Within DFT-PBEsol, SnAuBa in P63/mmc is found to have an average DOS within approximately ±0.4 eV of the Fermi level of 0.806 states/eV per atom.

Sn2YMg in P4/mmm was studied in DFT-PBEsol, where its average DOS within approximately ±0.4 eV of the Fermi level equals 0.493 states/eV per atom.

The (100) surface of MgHg2Se3 in Imm2 (10.8 Å film) was studied in WC, where its calculated electronic band gap equals 0.90 eV.

Neutral V(Fr) in NbFrOBr4 in C2 (35-atom supercell) was studied in DFT-r2SCAN, where its total spin magnetic moment of the cell equals 1 μ_B and its maximum spin magnetic moment on a single atom equals 0.431 μ_B.

Within DFT-PBEsol, Au substituting for Pt (4-fold site) in Y2Pt3ZnGa4 in C222 (1 in 9) is found to have an average DOS within approximately ±0.4 eV of the Fermi level of 0.496 states/eV per atom.

Within r2SCAN+SOC, Na(La) in anti-ThCr2Si2-type BiLa2O2 (1 out of 10) is found to have an average DOS within approximately ±0.4 eV of the Fermi level of 0.159 states/eV per atom.

Mo3NbS3Se5 in Cm was studied in rev-vdW-DF2, where its average DOS within approximately ±0.4 eV of the Fermi level equals 0.346 states/eV per atom.

the Pt8Cr2V(001) surface in Immm (17.3 Å thick) was studied in DFT-r2SCAN, where its workfunction equals 4.94 eV.

The (101) surface of VMo2B2 in P4/mbm (9.6 Å film) was studied in DFT (LDA), where its calculated electronic band gap equals 0.00 eV.

Ni2CeGe2 in I4/mmm was studied in PBEsol+SOC, where its magnetization M equals 0.01 μ_B/atom.

Neutral Sb(In) in Au2InSb in P-6m2 (32-atom simulation cell, with respect to the elemental phases) was studied in DFT-r2SCAN (remark: doubtful), where its defect formation energy equals 0.82 eV.

the In2SbSe(110) surface in P4/mmm (5.9 Å thick) was studied in DFT-HSE06 (remark: doubtful: it includes the strain energy of another functional's geometry), where its surface energy γ equals 0.19 J m-2.

Within DFT-PBEsol, a (001) film of Pb8Te (thickness ~10 Å, Sn replacing the outermost Pb atoms) is found to have a workfunction of 4.22 eV.

Within MACE-MPA-0 (machine-learned potential), neutral Pt(i) in Sn2PtSc6 in P31m (27-atom simulation cell, with respect to the elemental phases) is found to have a defect formation energy of -0.91 eV.

Within PET-MAD-S 1.6 (machine-learned potential), neutral S(Hf) in NbZr2Hf2S10 in P-3m1 (45-atom simulation cell, with respect to the elemental phases) (remark: doubtful: it includes the strain energy of another functional's geometry) is found to have a defect formation energy of 7.31 eV.

Ag(Mg) in monoclinic WMgO4 (1 out of 4) was studied in r2SCAN+D3(BJ)-ATM, where its total spin magnetic moment of the cell equals 1 μ_B and its maximum spin magnetic moment on a single atom equals 0.492 μ_B.

Within SG4, the (010) surface of Sr2ZrSnO6 in P21/c (11.5 Å film) is found to have an electron affinity of 2.90 eV.

Neutral V(Ru) in AlRuZr in Cmcm (36-atom simulation cell, with respect to the elemental phases) was studied in DFT-r2SCAN, where its defect formation energy equals 2.37 eV.

CuScSrTe3 in P21/m was studied in DFT-HSE06, where its calculated largest energy gap near the Fermi level equals 0.895 eV and its calculated HOMO-LUMO gap equals 0.895 eV.

Within r2SCAN+SOC, the (100) surface of Ag5Al3 in C2/m (13.9 Å film) (remark: doubtful: it includes the strain energy of another functional's geometry) is found to have a surface energy γ of 0.89 J m-2.

MgHfSn2 in R-3m was studied in PET-OMAD-S (machine-learned potential), where its C44 equals 36.11 GPa, its Poisson's ratio from the Hill-averaged bulk and shear moduli equals 0.286, its polycrystalline longitudinal elastic wave velocity vl equals 3.877 km s⁻¹, its shear sound speed (polycrystalline) equals 2.122 km s⁻¹ and its Debye temperature ΘD from the average sound velocity equals 251.6 K.

CoMn3 in Pm-3m was studied in DFT-PBEsol (remark: doubtful), where its average DOS within approximately ±0.4 eV of the Fermi level equals 1.383 states/eV per atom.

A (001) film of BaMgAg (about 9 Å thick (on the ordered crystal's own axes), with Eu for the outermost Ba) was studied in DFT-HSE06, where its calculated electronic band gap equals 0.00 eV.

Within vdW-DF3-opt1, the ordered SrS0.25Se0.75(010) surface in P2/c (8.7 Å thick) is found to have an electron affinity of 2.57 eV.